| Crystal | Case | Functional | Remark | Total formation energy of the relaxed residual defects [eV] |
|---|---|---|---|---|
| O$_2$Si | lattice Si atom given an initial recoil energy, α-quartz structure, PKA coordinated by 4 O, 180-atom supercell, T = 0 K, recoil direction ~3° from [0001] and 42° from the direction to a bonded neighbor, impact parameter 0.9 Å to the O atom 4.3 Å ahead, single trajectory at a PKA energy of 46.9 eV | RPBE on r²SCAN geometries | not checked against measurements | 16.88 |